Simulation summary

* potassium iridium copper hydride (K₂IrCuH₆) (No. 164): DFT (r2SCAN) Vzz at the K nucleus 2.36 ×10²¹ V/m², K-site field-gradient asymmetry parameter 0.00, magnitude of CQ(K) 3.45 MHz, highest nuclear quadrupole resonance frequency of potassium 1.72 MHz, Vzz at the Cu nucleus -10.6 ×10²¹ V/m², Cu-site field-gradient asymmetry parameter 0.00
* intermetallic ZrIrAl (No. 38): DFT (r2SCAN) ε2^inter(3 eV) 16, ε2^inter(5 eV) 10
* barium europium nickel oxide (BaEu₂NiO₅) (No. 71): hybrid DFT (HSE06) calculated min. direct gap 1.47 eV
* AST zeolite SiO₂ (No. 225): DFT (r2SCAN) per-atom electron population of the occupied Si(3p) states 0.9, Si 3p-band center vs. VBM (occupied states) -4.70 eV, per-atom electron population of the occupied O(2p) states 5.2, O 2p-band center vs. VBM (occupied states) -2.83 eV
* intermetallic Ba₂Ag₅In₅ (No. 47): DFT (r2SCAN) E_f -0.27 eV per atom
* HgZr(AsO₄)₂ (No. 12): DFT (r2SCAN) calculated smallest direct gap including spin–orbit coupling (SOC) 3.71 eV
* bismuth copper aluminum sulfide (Bi₂CuAlS₅) (No. 36): r2SCAN with spin–orbit coupling valence-band spin splitting 0.00 meV, spin-splitting coefficient αVB 0.08 eV Å, conduction-electron spin splitting 420 meV, CB spin-splitting coefficient α 2.5 eV Å
* rubidium potassium neptunium selenide (Rb₃KNp₂Se₆) (No. 12): r2SCAN+rVV10 effective mass of electrons along the crystallographic b axis 6.5 m_e
* GeRuSe (Pmn21): DFT (r2SCAN) E(VB) − E(VB−1) 0.00 eV
* Te₂SO₇ (No. 31): r2SCAN+rVV10 inverse volume compressibility 37.9 GPa
* Sc3Pd2Ga7 (Cmmm): DFT (r2SCAN) CIELAB lightness L* 80, CIELAB a* (+ red, − green) 0.00, CIELAB b* 2, CIE 1976 a,b chroma 2
* intermetallic TaCr₄Al (No. 216): DFT (r2SCAN) R(450 nm) 62 %, R(550 nm) 62 %, R(633 nm) 66 %, R(650 nm) 67 %
* intermetallic Ca₈RhAu₂ (No. 12): DFT (r2SCAN) R(450 nm) 53 %, R(550 nm) 59 %, R(633 nm) 57 %, R(650 nm) 57 %
* Sr2CuAg4Al5 (Amm2): DFT (r2SCAN) E_f -0.29 eV per atom
* CaYAuSi3 (Fmmm): DFT (r2SCAN) ε2^inter(0.5 eV) 19, ε2^inter(0.75 eV) 16, ε2^inter(1 eV) 11, ε2^inter(1.25 eV) 8.4, ε2^inter(1.5 eV) 11, ε2^inter(2 eV) 15
* MgSeO₃ (No. 62): DFT (r2SCAN) pressure coefficient of the band gap dE_g/dP -4.1 meV/GPa, calculated V(dE_g/dV) 0.31 eV, calculated derivative of the smallest direct gap with respect to ln V -1.19 eV, inverse volume compressibility 75.6 GPa
* rubidium titanium telluride (RbTiTe₂) (No. 15): r2SCAN+rVV10 magnitude of CQ(Ti) 21.5 MHz, highest nuclear quadrupole resonance frequency of titanium 4.57 MHz, Vzz at the Te nucleus 5.73 ×10²¹ V/m², Te-site field-gradient asymmetry parameter 0.59
* C12H8Br2O (Ccc2): r2SCAN+rVV10 single-crystal elastic constant C44 2.8 GPa, single-crystal elastic constant C55 7.3 GPa, single-crystal elastic constant C66 3.4 GPa
* lithium thallium silver chloride (LiTlAgCl₅) (No. 15): r2SCAN+rVV10 Cl 3p-band center vs. VBM (occupied states) -2.40 eV
* intermetallic LaMgPdCu (No. 160): DFT (r2SCAN) E_f -0.46 eV per atom
* intermetallic Ca₂GaAl₃ (No. 166): DFT (r2SCAN) (remark: metallic, and in good metals electrons carry most of the heat) bulk/shear modulus ratio 1.33, longitudinal wave speed cL 6.27 km/s, transverse elastic wave velocity vt 3.84 km/s, mean sound velocity vm 4.24 km/s, Debye temperature 459 K, minimum phonon thermal conductivity 1.0 W m-1 K-1
* intermetallic BaMg₂AgGa (No. 107): DFT (r2SCAN) per-atom electron population of the occupied Ga(4p) states 3.6, band center ε_4p − EF of occupied Ga states -1.38 eV
* Ba₂CaYCo₈O₁₄ (No. 1): hybrid DFT (HSE06) calculated min. direct gap 2.08 eV
* intermetallic La₂Au₃Zn₄Sn (No. 115): DFT (r2SCAN) volume per atom 21.1 Å3/atom